[CuF(H$_{2}$O)$_{2}$](aq) (T-shaped, singlet) was studied in ωB97M-V/SMD//B3LYP-D4 with no outer waters, where its Wiberg bond order from Cu to F equals 0.23, its lowest Wiberg bond order from Cu to water equals 0.05 and its highest Wiberg bond order from Cu to water equals 0.18.